Computed values

[HSE06] Hf2Ca2OF12 (space group Cm): calculated band gap = 6.22 eV
[Boltzmann equation in PET-MAD, on a structure that the potential relaxed and DFT didn't] MgLa2SiO6 (space group R-3), temperature: 300, grain: 20: mean lattice thermal conductivity at 300 K by the Boltzmann equation in a learned potential = 5.75 W/(m K), lattice thermal conductivity in its best direction at 300 K by the Boltzmann equation in a learned potential = 6.42 W/(m K), lattice thermal conductivity in its worst direction at 300 K by the Boltzmann equation in a learned potential = 5.41 W/(m K), ratio of the best direction's lattice thermal conductivity to the worst's at 300 K by the Boltzmann equation in a learned potential = 1.19, mean lattice thermal conductivity with one isotope of each element at 300 K by the Boltzmann equation in a learned potential = 5.80 W/(m K), mean width of the phonons, as a share of their frequency, at 300 K by the Boltzmann equation in a learned potential = 2.20 %